Simulation summary

With ωB97M-V/SMD//B3LYP-D4 with no outer waters, we obtain for aqueous [FeI2(H2O)4]⁺ (octahedral, sextet) a lowest Fe–I bond order (Wiberg) of 0.60, a max. WBI(Fe–I) of 0.65, a smallest Wiberg bond order among the Fe–OH2 bonds of 0.14 and a greatest Fe–Ow Wiberg index among the water ligands of 0.21.